DFT results

Calculations on the reaction Si-H + HCl → Si-Cl + H2 of one molecule with one Si-H bond in Si52N56H16 supercell representing Si-rich amorphous SiN:H with 13 at% H (at one 1.48 Å bond picked for a low transition state, with the attacked Si bonded to 1 H and 3 N, and the leaving H to 1 Si, with the molecule beside it, before it reacts) with r²SCAN+rVV10 (remark: the glass is a bond-switching model) yield a separation between the Si under attack and the departing H of 1.47 angstrom, a separation between the Si under attack and the incoming molecule's Cl of 3.51 angstrom, a Cl–H distance (Cl from the molecule, H the transferred atom) of 1.34 angstrom and a leaving-H to transferred-H distance of 3.82 angstrom.